[DFT-r2SCAN] InGa3N4 [Cm]: average In Bader charge = 1.56 e, average Ga Bader charge = 1.64 e, average N Bader charge = -1.62 e
[r²SCAN+rVV10] Rb2SrNpS4 [P2/m]: atomic volume = 29.1 Å³ per atom